First-principles data

| formula | space group | theory | result |
|---|---|---|---|
| NaY$_{3}$SiS$_{7}$ | P6$_{3}$ | r2SCAN | strongest Raman line 396 cm-1; strongest Raman line percent of area 27; strongest Raman line efficiency 360 ×10⁻⁹ per cm per sr; total Raman efficiency 1300 ×10⁻⁹ per cm per sr; mean electronic permittivity 6.27 |
| Ni2VAl | Fm-3m | r2SCAN | strongest Raman line 126 cm-1 |